DFT results

- GaAlAs2 (Cm, monoclinic): DFT-PBE average As-site bond length (4 nearest neighbors) 2.484 Å
- InGaAlAs3 (Cm, monoclinic): DFT (r2SCAN) average As-site bond length (4 nearest neighbors) 2.520 Å
- InGaAs2 (Cm): DFT-PBEsol average As-site bond length (4 nearest neighbors) 2.546 Å